| Compound | Symmetry | Functional | Remark | Highest Γ-point phonon frequency [cm^-1] |
|---|---|---|---|---|
| Au6Si | P4/mmm, tetragonal | r²SCAN | without LO-TO splitting | 275 |